Calculated properties

crystal, symmetry, system, theory, ΔE_sub [eV]
WMoPt2, Pmm2, "Mn_{Mo} center, 1 in 8", PET-OMat-S (machine-learned potential), 0.17
Si4CGe3, Amm2, "Bi_{Si} center (next to 2 C), 1 in 16", MACE-MPA-0 (machine-learned potential), 0.15